{"compound": "WSi3O8", "space_group": "C2/m", "method": "DFT-PBE", "calculated Eg [eV]": 0.00}
{"compound": "Fe2 H2 Ti1 Zr1", "space_group": "Amm2, No. 38", "method": "DFT-r2SCAN", "remark": "doubtful", "calculated Eg [eV]": 0.00}
{"compound": "wurtzite ZnSe", "space_group": "P63mc, No. 186", "system": "-1% biaxial strain in the (0001) plane", "experiment": "unstrained ZnSe (wurtzite, P63mc): band gap 2.83 eV", "method": "HSE06@PBE", "calculated Eg [eV]": 2.19}
{"compound": "rocksalt HgSe", "space_group": "Fm-3m, No. 225", "experiment": "HgSe (F-43m): band gap 0.0 eV (zero-gap material)", "method": "HSE03", "calculated Eg [eV]": 0.00}